{"compound": "HfN3TaZr", "space_group": "P3m1, no. 156", "system": "at a pressure of 5 GPa", "method": "DFT-r2SCAN", "density of states N(E) averaged over approximately E_F ± 0.4 eV [states/eV per atom]": 0.342}
{"compound": "CrO6VW", "space_group": "P-421m, no. 113", "system": "biaxial ε_∥ = +2.4%, (001) plane", "method": "DFT-PBE", "density of states N(E) averaged over approximately E_F ± 0.4 eV [states/eV per atom]": 0.306, "spin polarization P close to the Fermi level [%]": 52.08, "largest on-site spin moment [μ_B]": 2.344}
{"compound": "CrMoN2", "space_group": "Cm, no. 8", "method": "DFT-PBEsol", "remark": "doubtful: the cells may differ in a second way, such as a distortion that only some of them made, so their differences needn't come from the stated change", "density of states N(E) averaged over approximately E_F ± 0.4 eV [states/eV per atom]": 0.537}
{"compound": "As2In6PSb3", "space_group": "Cm, no. 8", "system": "biaxial ε_∥ = -0.5%, (100) plane", "method": "DFT-r2SCAN", "density of states N(E) averaged over approximately E_F ± 0.4 eV [states/eV per atom]": 0.391, "strain-induced change in total energy [meV/atom]": 0.385, "mean in-plane stress (negative in compression) [GPa]": -0.454}